First-principles data

Al3GaC2O2 (Fmm2, #42) (+1.6% uniaxial strain along [010], other dimensions held) was studied in r2SCAN meta-GGA (remark: without LO-TO splitting), where its maximum zone-center phonon frequency (no LO-TO splitting) equals 820 cm^-1.
ZrRhAuZn (I-4m2, #119) was studied in MACE-MPA-0 (machine-learned potential) (remark: without LO-TO splitting), where its maximum zone-center phonon frequency (no LO-TO splitting) equals 195 cm^-1.
Within DFT-LDA, InGa3P4 (P3m1) (remark: without LO-TO splitting) is found to have a maximum zone-center phonon frequency (no LO-TO splitting) of 387 cm^-1.
PtGeSi (F-43m, #216) was studied in HSEsol (remark: without LO-TO splitting), where its maximum zone-center phonon frequency (no LO-TO splitting) equals 261 cm^-1.
Within PET-OMat-S (machine-learned potential), TiAl3-type Pd3In (I4/mmm, #139) (remark: without LO-TO splitting) is found to have a maximum zone-center phonon frequency (no LO-TO splitting) of 190 cm^-1.
Within MACE-MPA-0 (machine-learned potential), NiSnTe2 (R-3m, #166) (remark: without LO-TO splitting) is found to have a maximum zone-center phonon frequency (no LO-TO splitting) of 139 cm^-1.
Within DFT (PBEsol), Ca2PdZn3 (R-3m, #166) (remark: without LO-TO splitting) is found to have a maximum zone-center phonon frequency (no LO-TO splitting) of 206 cm^-1.
Within DFT (PBEsol), HfNiSi (I4/mmm) (remark: without LO-TO splitting) is found to have a maximum zone-center phonon frequency (no LO-TO splitting) of 390 cm^-1.
Within MACE-MPA-0 (machine-learned potential), ZrMn2O6 (P-31m) (remark: not the ground state; without LO-TO splitting) is found to have a maximum zone-center phonon frequency (no LO-TO splitting) of 676 cm^-1.
CsLiCdS2 (P3m1, #156) was studied in DFT (PBEsol) (remark: without LO-TO splitting), where its maximum zone-center phonon frequency (no LO-TO splitting) equals 324 cm^-1.
NiZnSi (Pmmm, #47) was studied in HSE06 hybrid DFT (remark: without LO-TO splitting), where its maximum zone-center phonon frequency (no LO-TO splitting) equals 397 cm^-1.
Within DFT (PBEsol), RuCu2Al2 (P3m1, #156) (remark: without LO-TO splitting) is found to have a maximum zone-center phonon frequency (no LO-TO splitting) of 390 cm^-1.
Cu2NiSiO4 (P2/m, #10) (-1.6% uniaxial strain along [001]) was studied in DFT (PBEsol) (remark: without LO-TO splitting), where its maximum zone-center phonon frequency (no LO-TO splitting) equals 787 cm^-1.
Within HSE06 hybrid DFT, Na2YLiI5Br (P1, #1) (remark: without LO-TO splitting) is found to have a maximum zone-center phonon frequency (no LO-TO splitting) of 215 cm^-1.
YPSe4 (P-1, #2) (at 0.5 GPa) was studied in HSE06+D3(BJ) (remark: without LO-TO splitting), where its maximum zone-center phonon frequency (no LO-TO splitting) equals 492 cm^-1.
Within GFN1-xTB (tight binding), SnGeSi (C2/m, #12) (remark: without LO-TO splitting) is found to have a maximum zone-center phonon frequency (no LO-TO splitting) of 443 cm^-1.
Within r2SCAN meta-GGA, Cu2HgBrCl2I (P1, #1) (+1.6% biaxial strain in the (001) plane, other dimensions held) (remark: without LO-TO splitting) is found to have a maximum zone-center phonon frequency (no LO-TO splitting) of 235 cm^-1.
Within EAM (force field), FeCoAl2 (Fm-3m, #225) (at 5 GPa) (remark: without LO-TO splitting) is found to have a maximum zone-center phonon frequency (no LO-TO splitting) of 309 cm^-1.
ZrCo2P2 (P-3m1, #164) (at 4.5 GPa) was studied in r2SCAN meta-GGA (remark: without LO-TO splitting), where its maximum zone-center phonon frequency (no LO-TO splitting) equals 422 cm^-1.
Within PET-OMAD-S (machine-learned potential), Cu3Sn (P6_3/mmc, #194) (remark: without LO-TO splitting) is found to have a maximum zone-center phonon frequency (no LO-TO splitting) of 215 cm^-1.
Within r2SCAN meta-GGA, SnSe2 (Pbcn) (remark: without LO-TO splitting) is found to have a maximum zone-center phonon frequency (no LO-TO splitting) of 208 cm^-1.
Within optB88-vdW, Ca2Au2AsSb (P3m1, #156) (remark: without LO-TO splitting) is found to have a maximum zone-center phonon frequency (no LO-TO splitting) of 204 cm^-1.
Within DFT (PBEsol), V3Cr2W7 (Immm, #71) (remark: without LO-TO splitting) is found to have a maximum zone-center phonon frequency (no LO-TO splitting) of 321 cm^-1.
Within DFT (PBEsol), AgCu (Pm-3m, #221) (on the lattice of PdCu) (remark: without LO-TO splitting) is found to have a maximum zone-center phonon frequency (no LO-TO splitting) of 236 cm^-1.
Within r2SCAN+D3(BJ), TeSe2 (C2/m, #12) (remark: without LO-TO splitting) is found to have a maximum zone-center phonon frequency (no LO-TO splitting) of 225 cm^-1.
FeRh2In (P4/mmm, #123) (-3% uniaxial strain along [100]) was studied in r2SCAN meta-GGA (remark: without LO-TO splitting), where its maximum zone-center phonon frequency (no LO-TO splitting) equals 241 cm^-1.
Within DFT (PBEsol), GeSiO3 (R-3) (remark: without LO-TO splitting) is found to have a maximum zone-center phonon frequency (no LO-TO splitting) of 772 cm^-1.
TlZnF3 (Pm-3m, #221) was studied in PET-MAD-S 1.6 (machine-learned potential) (remark: without LO-TO splitting), where its maximum zone-center phonon frequency (no LO-TO splitting) equals 361 cm^-1.
ZnC2N2S2 (C2/m, #12) was studied in rVV10 (remark: without LO-TO splitting), where its maximum zone-center phonon frequency (no LO-TO splitting) equals 2108 cm^-1.
Within SevenNet-l3i5 (machine-learned potential), Ti2RuPtGa2 (P-6m2, #187) (remark: without LO-TO splitting) is found to have a maximum zone-center phonon frequency (no LO-TO splitting) of 263 cm^-1.
RbK2H3 (Immm) was studied in PET-MAD-S 1.6 (machine-learned potential) (remark: without LO-TO splitting), where its maximum zone-center phonon frequency (no LO-TO splitting) equals 872 cm^-1.
Within DFT (PBEsol), Hf2ZrInC (P4/mmm, #123) (remark: without LO-TO splitting) is found to have a maximum zone-center phonon frequency (no LO-TO splitting) of 591 cm^-1.